DFT results

r2SCAN meta-GGA run on gallium mononitride (GaN), iron–silicon defect pair (FeGa–SiGa), charge 0, C1 symmetry, local vibrational mode: the 6th highest of 8, in a phonon gap finished: fraction of the mode's kinetic energy localized on the defect's Si atom = 0.42, normalized kinetic energy distribution (KED) weight in the mode for a neighboring N atom 1.74 Å away from the defect's Si = 0.09, proportion of the vibrational mode's kinetic energy carried by an N neighbour 1.79 Å away from the Si of the defect (greatest share of 3 such neighbours) = 0.09, kinetic energy fraction of the mode localized on a Ga atom near the defect = 0.07, proportion of the vibrational mode's kinetic energy carried by an N neighbour 1.79 Å away from the Si of the defect (2nd greatest share of 3 such neighbours) = 0.06, mode kinetic energy fraction on N at 1.79 Å from the defect Si atom (3rd highest value among 3 such neighbors) = 0.05
r2SCAN meta-GGA run on HfO2 in Pca21, Si on Hf's site next to interstitial O, charge -2, at a 3-fold site of O, C1 symmetry, local vibrational mode: the highest of 3 found about its light atoms, mainly a stretch of Si-O finished: fraction of the mode's kinetic energy localized on the defect's O atom = 0.53, fraction of the mode's kinetic energy localized on the defect's Si atom = 0.22, mode kinetic energy fraction on O at 2.44 Å from the defect's O = 0.07, mode kinetic energy fraction on O at 2.46 Å from the defect's O = 0.05, normalized kinetic energy distribution (KED) weight in the mode for a neighboring O atom 1.68 Å away from the defect's Si = 0.02
r2SCAN meta-GGA run on hexagonal lanthanum(III) oxide, oxygen–oxygen defect pair (Oᵢ–Oᵢ), charge -2, at a 6-fold site of O, C1 symmetry, local vibrational mode: the highest of 6, mainly a stretch of O-O finished: mode kinetic energy fraction on O at 1.46 Å from the defect's O = 0.51, fraction of the mode's kinetic energy localized on the defect's O atom nearest to O = 0.49, angle of the motion from the c axis (for the defect's O nearest to O) = 55 degrees
r2SCAN meta-GGA run on β-gallia, carbon–silicon defect pair (CO–SiGa), charge 0, at a 3-fold site of O and a 4-fold site of Ga, C1 symmetry, local vibrational mode: the 3rd highest of 4 (remark: may lie within the host's longitudinal optical band) finished: fraction of the mode's kinetic energy localized on the defect's C atom = 0.80, normalized kinetic energy distribution (KED) weight in the mode for a neighboring O atom 1.67 Å away from the defect's Si = 0.08, fractional contribution to the mode kinetic energy from a Ga neighbour 1.89 Å away from the C of the defect = 0.04
r2SCAN meta-GGA run on zinc-blende InP in F-43m, Mg on In's site next to P on In's site, charge -1, C1 symmetry, local vibrational mode: the 12th highest of 14 found about its light atoms, in a phonon gap (remark: further local modes may be missing) finished: fraction of the mode's kinetic energy localized on the defect's Mg atom = 0.24, fraction of the mode's kinetic energy localized on the defect's P atom = 0.20, E_kin(atom)/E_kin(mode) for one P at 2.26 Å from the defect P = 0.13, E_kin(atom)/E_kin(mode) for one P at 2.23 Å from the defect P = 0.09, fractional contribution to the mode kinetic energy from a P neighbour 2.56 Å away from the Mg of the defect = 0.03, E_kin(atom)/E_kin(mode) for one P at 2.28 Å from the defect P = 0.03
r2SCAN meta-GGA run on cubic yttrium(III) oxide in Ia3̄, No. 206, vacancy–hydrogen defect pair (V(Y)–Hᵢ), charge -2, C1 symmetry, local vibrational mode: the 2nd highest of 3 found about its light atoms, a bend or wag of H across its bond to O finished: fraction of the mode's kinetic energy localized on the defect's H atom = 0.95, normalized kinetic energy distribution (KED) weight in the mode for a neighboring O atom 0.97 Å away from the defect's H = 0.03, tilt of the defect H atom's oscillation direction away from ⟨110⟩ = 4 °
r2SCAN meta-GGA run on 4H-carborundum, beryllium–fluorine defect pair (Be(Si)–Fᵢ), 4H polytype, charge -1, C1 symmetry, local vibrational mode: the 3rd highest of 5, in a phonon gap finished: fractional contribution to the mode kinetic energy from a C neighbour 1.80 Å away from the Be of the defect = 0.35, fraction of the mode's kinetic energy localized on the defect's Be atom = 0.24, fractional contribution to the mode kinetic energy from a C neighbour 1.84 Å away from the Be of the defect = 0.10, fractional contribution to the mode kinetic energy from a C neighbour 1.45 Å away from the F of the defect = 0.03, polar angle θ of the displacement relative to c (defect Be) = 50 °
r2SCAN meta-GGA run on CuAu-I ordered InGaAs2 in P-4m2, Zn on Ga's site next to interstitial H, In and Ga in alternate (001) planes (the real alloy is mostly random), charge 0, Cs symmetry, local vibrational mode: the highest of 3, mainly a stretch of As-H finished: fraction of the mode's kinetic energy localized on the defect's H atom = 0.99, polar angle θ of the displacement relative to c (defect H) = 51 °
r2SCAN meta-GGA run on wurtzite ZnO in P63mc, Cu on Zn's site next to Si on Zn's site, charge +2, C1 symmetry, local vibrational mode: the 4th highest of 4, mostly of atoms other than the defect's Si finished: proportion of the vibrational mode's kinetic energy carried by an O neighbour 1.67 Å away from the Si of the defect (greatest share of 3 such neighbours) = 0.29, proportion of the vibrational mode's kinetic energy carried by an O neighbour 1.67 Å away from the Si of the defect (2nd greatest share of 3 such neighbours) = 0.28, mode kinetic energy fraction on O at 1.67 Å from the defect Si atom (3rd highest value among 3 such neighbors) = 0.27, normalized kinetic energy distribution (KED) weight in the mode for a neighboring O atom 1.64 Å away from the defect's Si = 0.12, fraction of the mode's kinetic energy localized on the defect's Si atom = 0.03
r2SCAN meta-GGA run on hafnon (hafnium(IV) silicate), boron–silicon defect pair (BSi–SiHf), charge -2, Cs symmetry, local vibrational mode: the 3rd highest of 3, in a phonon gap finished: fraction of the mode's kinetic energy localized on the defect's B atom = 0.44, KE(O)/KE(mode) for O at 1.55 Å from defect B (higher ratio of 2 such atoms) = 0.13, kinetic energy distribution (KED) fraction for the more weakly contributing of 2 O atoms located 1.55 Å from the defect B = 0.13, kinetic energy fraction of the mode localized on a Si atom near the defect = 0.08, KE(O)/KE(mode) for O at 1.46 Å from defect B (higher ratio of 2 such atoms) = 0.03, kinetic energy distribution (KED) fraction for the more weakly contributing of 2 O atoms located 1.46 Å from the defect B = 0.03
r2SCAN meta-GGA run on hafnium zirconate (HfZrO₄) in Pc, No. 7, aluminum–carbon defect pair (AlZr–CO), polar orthorhombic phase, Hf and Zr in alternate (001) planes, charge +3, at a 3-fold site of O, C1 symmetry, local vibrational mode: the 3rd highest of 3 (remark: may lie within the host's longitudinal optical band) finished: normalized kinetic energy distribution (KED) weight in the mode for a neighboring O atom 1.31 Å away from the defect's C = 0.37, normalized kinetic energy distribution (KED) weight in the mode for a neighboring O atom 1.29 Å away from the defect's C = 0.35, fraction of the mode's kinetic energy localized on the defect's C atom = 0.17, fraction of the mode's kinetic energy localized on the defect's Al atom = 0.05
r2SCAN meta-GGA run on gallium monophosphide (GaP), cadmium–nitrogen defect pair (CdGa–NP), charge -1, C3v symmetry, local vibrational mode: the highest of 2, 2-fold degenerate finished: fraction of the mode's kinetic energy localized on the defect's N atom = 0.92, kinetic energy fraction of the mode localised on the largest contributor of the 3 Ga neighbours at 1.99 Å from the defect N = 0.02, mode KE fraction on one Ga at 1.99 Å from defect N (2nd highest of 3 values) = 0.02, kinetic energy fraction of the mode localised on the 3rd largest contributor of the 3 Ga neighbours at 1.99 Å from the defect N = 0.02
r2SCAN meta-GGA run on calcium difluoride (CaF₂) in Fm3̄m, No. 225, oxygen–vacancy defect pair (OF–VF), charge +1, C2v symmetry, local vibrational mode: the only one (remark: may lie within the host's longitudinal optical band) finished: fraction of the mode's kinetic energy localized on the defect's O atom = 0.53, higher of the kinetic energy distribution (KED) fractions for the 2 calcium atoms 2.30 Å from the defect's oxygen = 0.08, squared amplitude of the normalised mass-weighted eigenvector on a Ca atom 2.30 Å from the defect O, smaller of 2 such values = 0.07, tilt of the defect O atom's oscillation direction away from ⟨110⟩ = 0 °
r2SCAN meta-GGA run on magnesium monoxide (MgO), boron–gallium defect pair (BMg–GaMg), charge 0, Cs symmetry, local vibrational mode: the 2nd highest of 3 finished: fraction of the mode's kinetic energy localized on the defect's B atom = 0.54, KE(O)/KE(mode) for O at 1.38 Å from defect B (higher ratio of 2 such atoms) = 0.20, kinetic energy distribution (KED) fraction for the more weakly contributing of 2 O atoms located 1.38 Å from the defect B = 0.20, tilt of the defect B atom's oscillation direction away from ⟨110⟩ = 5 °
r2SCAN meta-GGA run on tetragonal tin(II) oxide, vacancy–hydrogen defect pair (V(O)–Hᵢ), charge +1, Cs but nearly D2d symmetry, local vibrational mode: the highest of 3 (remark: the H fills the vacancy) finished: fraction of the mode's kinetic energy localized on the defect's H atom = 0.94, normalized kinetic energy distribution (KED) weight in the mode for a neighboring O atom 2.61 Å away from the defect's H = 0.02, normalized kinetic energy distribution (KED) weight in the mode for a neighboring O atom 2.62 Å away from the defect's H = 0.02, polar angle θ of the displacement relative to c (defect H) = 87 °
r2SCAN meta-GGA run on 2H-molybdenum(IV) sulfide in P6₃/mmc, No. 194, carbon–vacancy defect pair (CS–VS), 2H polytype, at the measured lattice, charge -1, Cs but nearly C3v symmetry, local vibrational mode: the highest of 3 finished: fraction of the mode's kinetic energy localized on the defect's C atom = 0.93, higher of the kinetic energy distribution (KED) fractions for the 2 molybdenum atoms 1.96 Å from the defect's carbon = 0.03, squared amplitude of the normalised mass-weighted eigenvector on a Mo atom 1.96 Å from the defect C, smaller of 2 such values = 0.03, polar angle θ of the displacement relative to c (defect C) = 90 °